{"compound": "a-SiO2 terminated by OH at an areal density of 4.1 nm⁻²", "system": "band of the antisymmetric C-H stretch of CH2 bonded to C and N (the lower in wavenumber of 2 such; one mode per cell) at the reacting site before the step (O)2Hf(NEtMe)2* + H2O → (O)2Hf(NEtMe)(OH)* + HNEtMe (earlier: Hf(NEtMe)4 binds at O-H and loses NEtMe as HNEtMe, then the grafted group loses NEtMe as HNEtMe to another O-H), 1.5 nm² cell", "method": "DFT-PBEsol", "remark": "one small patch, and a learned potential made the glass", "average length of the bonds undergoing the stretching vibration [Å]": 1.114}